Computed values

According to vdW-DF-cx, Zr6CuIn [Pm-3, No. 200] has a D(E) averaged from about 0.2 eV below to about 0.2 eV above EF of 0.888 states/eV per atom.